{"compound": "hydroxylated (1̄11) face of monoclinic-phase HfO₂ bearing 2.3 terminal and 2.3 bridging OH groups per square nanometer", "system": "Hf atom (in C7H11HfN; bonded to N and 5 C, and to 4 O of the surface) of the adsorbed product of the step O-H* + O-Hf(C5H5)(NMe2)2* → (O)2Hf(C5H5)(NMe2)* + HNMe2 (earlier: HfCp(NMe2)3 binds at O-H and loses NMe2 as HNMe2), coverage 0.76 per nm²", "method": "HSE06 ΔSCF on r2SCAN+rVV10 geometries", "remark": "its lab check passed, but had no case like this; the product may have lower forms; less sure for a transition metal in a compound", "core-level Hf 4f7/2 binding-energy shift (relative to the substrate's own line) [eV]": -0.54}